At the HSE06 level, ZnTa2SO5 (Amm2) (close pair) shows a closest separation of the S atom pair of 2.960 Å.
According to HSE06, Sc13Ag13S2O24 (R-3) (pair arrangement: intermediate) has a closest separation of the S atom pair of 4.253 Å.